| formula | symmetry | theory | energy of the lowest plasmon for the best-conducting or the mean polarisation [eV] |
|---|---|---|---|
| LiCuAl intermetallic | P3m1 | r2SCAN, for the best-conducting or the mean polarisation | 14.57 |
| CsRaSn4 intermetallic | F-43m | r2SCAN, for the best-conducting or the mean polarisation | 10.12 |